Calculated properties

1. Sc10As3Se3 (P-62m), neutral As-on-Sc antisite (5-fold site), 32-atom cell: HSE density of states within about 0.4 eV of the Fermi level 0.559 states/eV per atom
2. Ca<sub>5</sub>Sr<sub>4</sub>Ba<sub>4</sub>(101) surface (I4/m, no. 87), 11.0 Å film: HSE work function 2.52 eV
3. ZnCdS<sub>2</sub>(100) surface (Pna2<sub>1</sub>, no. 33), 10.2 Å film: HSE mean distance to the nearest neighbour 2.344 Å, distance between the film's outermost nuclei 8.515 Å, shortest distance between two atoms 2.217 Å
4. BeZn3S4 (I-42m), B substituting for Zn (site 1 of 2), 1 in 15: HSE (remark: doubtful: a missing or small moment may come from starting with too little spin, or none) calculated widest gap near the Fermi level 3.833 eV, calculated gap between filled and empty levels 0.000 eV
5. IrYO<sub>4</sub> (P2<sub>1</sub>/c, no. 14): SevenNet-0 (machine-learned potential) formation energy -1.94 eV/atom
6. CrPd8 (I4/mmm): GGA-PBEsol (remark: not the ground state) magnetic moment 0.24 μB/atom
7. LiBrF<sub>4</sub> (I-4, no. 82), sulfur on the bromine site (S<sub>Br</sub>), 25% S: r²SCAN net spin moment of the cell 1 μB, largest spin moment on one atom 0.340 μB
8. ScS (P6<sub>3</sub>/mmc, no. 194): SCAN+rVV10 (remark: doubtful: it includes the strain energy of another functional's geometry) formation energy -2.13 eV/atom [experiment: ScS (NaCl type, Fm-3m): formation enthalpy = -413 kJ/mol (298 K)]